First-principles data

- (0001) surface of α-quartz (SiO2) with 9.7 geminal silanol groups per nm², surface O atom (bonded to H and Si, and to Al of the adsorbate; donating an H bond to O; level with the adsorbate-free surface's top heavy atom) beside the adsorbed product of the step O-H* + AlMe3 → O-AlMe2* + CH4, adsorbed at an areal density of 0.70/nm²: r2SCAN on r2SCAN+rVV10 geometries (remark: the product may have lower forms) initial-state Bader charge of O (no core hole) -1.55 e, Bader charge on core-ionised O, counting the hole's positive charge -0.94 e
- amorphous SiO2 containing one OH for every six silicon atoms (simulated as Si36O75H6), reaction Si-OH + CH3OH → Si-OCH3 + H2O of one molecule with one Si-OH bond, at one 1.61 Å bond picked for a low transition state, with the attacked Si bonded to 4 O, and the leaving O to 1 H and 1 Si at an angle of 121° to the bond, at the transition state: r2SCAN+rVV10 (remark: the glass is a bond-switching model; the highest of 2 saddles) imaginary frequency (rest of the glass fixed) 984 1/cm, Si–O distance (attacked atom to leaving atom) 1.76 Å, interatomic distance from the attacked Si center to the O of the reacting molecule 1.82 Å, distance between the O of the molecule and the transferred H 1.30 Å, distance between the leaving-group oxygen and the transferring hydrogen 1.15 Å
- gaseous TaCl3, name: tantalum trichloride: binary-encounter-Bethe (BEB) theory on G0W0 levels//ωB97X-D3(BJ) (remark: not checked against measurements; a ground state's spin is unsure; spin-contaminated) maximum total EI cross section 15.2 Å², electron energy at the peak of the ionisation cross section 66 eV
- dissociation of adsorbed IrH(PF3)4 into adsorbed Ir(PF3)4 and H on NH-precovered Ir(111) (5.6 NH per nm²), surface cell area 1.61 nm²: rev-vdW-DF2 (remark: this method missed its lab check on clean surfaces' barriers; the layer has a lower arrangement that the search missed; the search may have missed a lower arrangement of the layer) activation energy (Ea) relative to the adsorbed reactant state 0.54 eV, transition-state energy relative to the gas-phase reactant -0.24 eV
- CH2CCH2 adsorbed on Ni-terminated δ-Ni2Si(100) (axes b < a < c) precovered with 8.6 SiCl per nm², surface cell area 1.05 nm²: RPBE//rev-vdW-DF2 (remark: the same calculation in rev-vdW-DF2 missed its lab check on clean surfaces; the layer has a lower arrangement that the search missed) adsorption energy ΔE_ads (exothermic negative) 0.12 eV
- interstitial O near the interface of Al2O3 on 4H-SiC(0001), 0.5 Å into the amorphous Al2O3 from interface 2, the C face, (000-1), of 4H-SiC against Al2O3, bonded to 3 Al at charge 0, bonded to 4 Al at charge -2: hybrid DFT (HSE06) (remark: one site in one model; the defect moves or rebonds away from this site) total spin magnetic moment (q = 0) 0.00 μB, distance from the O atom to its nearest bonded neighbor, Al, in the 0 charge state 1.807 Å, IAO charge of the O atom, charge state 0 -0.92 e
- reaction 13 Al(CH3CH(CH2)CH3)3(g) + 9 Cu(P(CH3)3)Cp(g) → Cu9Al4(s) + 9 Al(CH3CH(CH2)CH3)2Cp(g) + 21 CH3C(CH2)CH3(g) + 9 P(CH3)3(g) + 21/2 H2(g): ωB97M-V with measured sublimation enthalpies and rev-vdW-DF2's formation energy of the solid (remark: this method missed its lab check) ΔH_rxn(298 K) 6.15 eV
- BPSG with an atomic ratio B:P:Si = 3:2:14 (modeled as Si28B6P4O75), reaction Si-O + HCl → Si-Cl + H-O of one molecule with one Si-O bond, breaking one 1.6 Å bond picked to give a low-energy product, where the target Si has 4 bonds to O and the outgoing O has 1 to B and 1 to Si, meeting at 140°: rev-vdW-DF2 on r2SCAN+rVV10 geometries (remark: barely checked against measurements; the glass is a bond-switching model; probably about 0.2 eV too low, to judge by coupled cluster on molecules) barrier height ΔE‡ relative to the infinitely separated molecule and glass 1.42 eV, reaction barrier measured from the molecule's most stable state beside the bond 1.72 eV
- dimerized Si(100) (2×1) with a single F chemisorbed on every dimer atom, one impact of a neutral 50 eV Ar atom, impact along the surface normal, aimed at 0.1 Å from the centre of the broadest gap between the top-lying atoms, b = 1.89 Å relative to Si 1.2 Å below the top and b = 0.15 Å relative to Si 2.5 Å below the top, slab at 0 K, at the peak of the force on the projectile: DFT (r2SCAN) (remark: not checked against measurements; one trajectory, not a mean) potential energy relative to the slab at rest and the projectile at infinity 24.22 eV
- molybdenum monophosphide (space group P-6m2), vacancy-assisted Cr migration, replacing molybdenum, with a molybdenum-site vacancy as its partner: optB86b-vdW on r2SCAN geometries local magnetic moment on Cr in the most stable configuration 0 μB
- pre-reaction complex for the gas-phase abstraction reaction Sn(CH3)4 + O → Sn(CH2)(CH3)3 + OH, triplet multiplicity: PW6B95-D3(BJ)//ωB97X-D3(BJ) (remark: not checked against measurements) ΔH(298 K) relative to separated reactants -4.5 kJ mol⁻¹
- AuAl2 (space group Fm-3m), dissolved Ir, rich limits set by the pure elements or spontaneous vacancies, ignoring other compounds: PBEsol on r2SCAN geometries (remark: the same calculation in r2SCAN missed its lab check) equilibrium activation energy Q for diffusion via Al vacancies in the Au-rich limit, measured from its lowest-energy site 3.69 eV, activation energy for Al-vacancy-mediated diffusion at equilibrium under Al-rich conditions, referenced to the most stable site 6.40 eV
- cubic diamond (carbon), B_{i}, overall spin moment 1 μB when the defect charge is 0, 0 μB when it is -1: hybrid DFT (HSE06) (remark: the same atoms are lower as another defect; may be a broken-symmetry spin state; it has rearranged away from the named sites) offset ΔQ of the potential energy curve minima for charge states 0 and -1 1.13 amu^½ Å, maximum displacement of any atom between the q = 0 and q = -1 geometries 0.17 Å
- α-gallium mononitride, nearest-neighbor V_{Ga}–Be_{Ga} pair, spin magnetic moments of 1 and 0 μB in charge states +1 and 0, respectively, metastable in charge state 0: DD-r2SCAN (remark: the same atoms are lower as another defect; such values missed their lab check) lattice relaxation energy in charge state +1, starting from the relaxed structure of charge state 0 0.70 eV, electron–phonon coupling strength (Huang–Rhys factor) in charge state +1, from the geometry of charge state 0 15, effective phonon energy ħΩ in charge state +1, along the +1/0 configuration coordinate 42 meV, lattice relaxation energy in charge state 0, starting from the relaxed structure of charge state +1 0.72 eV, electron–phonon coupling strength (Huang–Rhys factor) in charge state 0, from the geometry of charge state +1 15, effective phonon energy ħΩ in charge state 0, along the +1/0 configuration coordinate 44 meV
- monoclinic zirconium(IV) oxide (space group P21/c), nearest-neighbor Nb_{Zr}–Ge_{Zr} pair, charge -2, spin 1/2, about C1 symmetry, nucleus: O with 1 Ge at 1.98 Å, 1 Nb at 2.00 Å and 1 Zr at 2.05 Å, 2.0 Å from the atom with the most spin: DD-PBE0 on HSE06 geometries ¹⁷O hyperfine coupling (Axx + Ayy + Azz)/3 2.70 MHz, axial component of the ¹⁷O hyperfine tensor, (A∥ − A_iso)/2 -1.26 MHz, eQV_zz/h at the ¹⁷O nucleus 1.39 MHz, atomic spin population (Voronoi partitioning) 0.007 electrons
- gas-phase dissociative ionization e⁻ + MnEt(CO)4 → MnEt(CO)3⁺ (rearranged) + CO + 2 e⁻: B2GP-PLYP-D3(BJ)//ωB97X-D3(BJ) (remark: not checked against measurements; a ground state's spin is unsure) thermodynamic threshold energy at 0 K 10.09 eV